amorphous oxide of In and Zn in the atomic ratio 1:3, O atom (bonded to 2 In and 2 Zn; 3.13 Å from the defect) at interstitial H (charge -1; as H on metal; nearest metals Zn at 1.8 Å, Zn at 1.9 Å, In at 2.1 Å, Zn at 2.9 Å and Zn at 3.0 Å) / r2SCAN (remark: such values missed their lab check; a learned potential made the glass; usually not the lowest form at this charge) / C_Q (e²qQ/h) of ¹⁷O: -1.55 MHz / quadrupole asymmetry parameter η: 0.71
a-InGaZnO4 at a low density of 5.24 g/cm³, O atom (bonded to 1 In and 2 Ga; 3.46 Å from the defect) at interstitial H (charge +1; as a hydroxyl; nearest metals Ga at 2.5 Å, Zn at 2.7 Å, In at 2.9 Å, Ga at 3.0 Å and In at 3.0 Å) / HSE06 on r2SCAN geometries (remark: such values missed their lab check; a learned potential made the glass) / C_Q (e²qQ/h) of ¹⁷O: 5.95 MHz
amorphous oxide with a metal composition of In:Ga:Zn = 2:1:1, O atom (bonded to 3 In at 2.05 to 2.11 Å), defect-free, quenched sample 3 / HSE06 on r2SCAN geometries (remark: such values missed their lab check; a learned potential made the glass) / C_Q (e²qQ/h) of ¹⁷O: 5.61 MHz
amorphous oxide with a metal composition of In:Ga:Zn = 5:1:6, O atom (bonded to 1 In and 3 Zn at 1.93 to 2.43 Å), defect-free, quenched sample 2 / r2SCAN with semicore states (remark: such values missed their lab check; a learned potential made the glass) / C_Q (e²qQ/h) of ¹⁷O: -2.45 MHz
amorphous In-Zn oxide (In:Zn = 1:1), O atom (bonded to 2 In and 2 Zn at 1.95 to 2.48 Å), defect-free, quenched sample 3 / r2SCAN (remark: such values missed their lab check; a learned potential made the glass) / C_Q (e²qQ/h) of ¹⁷O: 5.70 MHz / quadrupole asymmetry parameter η: 0.34
amorphous In-Ga-Zn oxide (In:Ga:Zn = 1:1:2), O atom (bonded to 1 In, 1 Ga and 2 Zn at 1.86 to 2.13 Å), defect-free, quenched sample 4 / r2SCAN (remark: such values missed their lab check; a learned potential made the glass) / C_Q (e²qQ/h) of ¹⁷O: 3.66 MHz / quadrupole asymmetry parameter η: 0.55
amorphous In-Ga-Zn oxide (In:Ga:Zn = 1:3:2), O atom (bonded to 1 Ga and 3 Zn; 3.99 Å from the defect) at an O vacancy holding one H (charge +1; as H on metal; the missing O was bonded to 1 In and 2 Ga; nearest metals Ga at 1.8 Å, In at 2.1 Å, Ga at 2.8 Å, Ga at 3.2 Å and Ga at 3.2 Å) / r2SCAN (remark: such values missed their lab check; a learned potential made the glass) / C_Q (e²qQ/h) of ¹⁷O: 3.02 MHz / quadrupole asymmetry parameter η: 0.33
amorphous oxide with a metal composition of In:Ga:Zn = 1:1:4, O atom (bonded to 4 Zn; to 1 In and 3 Zn without the defect; 3.36 Å from the defect) at interstitial H (charge -1; as a hydroxyl; nearest metals Zn at 2.5 Å, In at 2.5 Å, Zn at 2.6 Å, Zn at 2.6 Å and In at 2.7 Å) / LAK on r2SCAN geometries (remark: such values missed their lab check; a learned potential made the glass; it may ionize in a larger cell; metals trap two of the electrons, and in HSE06 such forms are almost never as stable as charge +1; includes a lasting rearrangement of the glass) / C_Q (e²qQ/h) of ¹⁷O: 3.27 MHz